cubic lanthanum chromium oxide by PBEsol (remark: not the ground state) → total magnetic moment per atom 0.60 μB/atom
CuGaAsF [I212121] by PET-MAD-S 1.6 (machine-learned potential) → formation energy -0.79 eV per atom
FeCoNi2 [F-43m], under 9 GPa by TPSS → total magnetic moment per atom 1.39 μB/atom
CeNi4Ge [Cmmm] by MACE-MPA-0 (machine-learned potential) → modulus of rigidity (Hill average) 59.52 GPa, Young's modulus E in the Hill approximation 157.8 GPa, polycrystalline Poisson's ratio ν (Hill average) 0.325, aggregate compressional wave velocity VP 5.146 km/s, polycrystalline transverse sound velocity 2.618 km/s, Debye temperature from elastic constants 360.2 K
SnGeSi4 [Cm] by PBEsol → DOS within ~0.4 eV of EF 0.047 states/eV per atom
KBiSn2O6 [C2/m] by PBE → polycrystalline transverse sound velocity 2.456 km/s, Debye temperature from elastic constants 309.2 K
nickel monoxide [R-3m], +5.4% [1-100]/[0001] shear strain by CHGNet 0.3.0 (machine-learned potential) → strain energy 5.518 meV/atom, shear stress 3.311 GPa
Zn2Sn3O8 [C2/m] by PBEsol → formation energy -1.60 eV per atom
LaYNi2O6 [P4/mmm] by SevenNet-0 (machine-learned potential) → modulus of rigidity (Hill average) 77.91 GPa, Young's modulus E in the Hill approximation 201.3 GPa, C11 317.3 GPa, C12 81.78 GPa, C13 84.47 GPa, C33 316.7 GPa
RuRhCo8 [P3m1], -1% [11-20] uniaxial strain by PBE → total magnetic moment per atom 1.29 μB/atom
In2AlB3As6 [P-6] by HSE06 → theoretical band gap Eg 0.00 eV
tantalum(V) oxide [Pmm2], (001) biaxial strain, ε = -1.6% by LDA → hole eff. mass (directional harmonic avg.) 1.935 m_e, strain energy 8.291 meV/atom, average in-plane normal stress (+ tensile, − compressive) -6.492 GPa
fluorite-type silicon dioxide by PBEsol → total energy with respect to the anatase phase 994.9 meV/atom
cerium metal [P63/mmc] by r2SCAN → DOS within ~0.2 eV of EF 2.114 states/eV per atom, average Fermi velocity 3.095 10⁵ m/s
TiTaGeSi3 [C2], at 1.5 GPa by PET-OMat-S (machine-learned potential) → volume 14.8 Å3/atom
KLaHfTiO6 [F-43m] by PBE → theoretical band gap Eg 2.32 eV
Er [Fm-3m], -1.6% uniaxial strain along [001] by r2SCAN+D4 → total magnetic moment per atom 2.94 μB/atom [observed: unstrained Er (phase not stated): saturation moment per atom 9.1 μB (at ~0 K, easy axis 30° to c)]
LaSO [Cmce], -0.75% [100] uniaxial strain by r2SCAN → strain energy 0.393 meV/atom, uniaxial stress σ (positive in tension) -0.852 GPa
SbP4TaO10 [Pc] by PBE → lowest q = 0 optical phonon frequency ν_opt (minus sign if imaginary) 37.07 cm⁻¹
GeBiInSe4 [I-4m2] by PBE → DOS within ~0.2 eV of EF 0.201 states/eV per atom
ordered PdGe0.125Si0.875 [Cm] by r2SCAN → DOS within ~0.4 eV of EF 0.255 states/eV per atom
InGaO3 [R-3], -0.5% biaxial strain in the (0001) plane by HSE06@PBE → theoretical minimum vertical band gap 3.507 eV [observed: unstrained InGaO3 (β-Ga2O3 type, C2/m): band gap 3.3 eV (approximate)]
Ti2CoCu [P4/mmm], (100) biaxial strain, ε = -2% by EAM (force field) → strain energy 0.965 meV/atom, average in-plane normal stress (+ tensile, − compressive) -0.449 GPa
ordered InP0.75Sb0.25 [Amm2], +1.2% [010] uniaxial strain by PBE → length of lattice vector a 4.327 Å, cell length b 8.785 Å, c-axis length 12.20 Å, calculated density 4.827 g/cm³, mean NN distance 2.624 Å, shortest P–neighbor distance in the first coordination shell 2.580 Å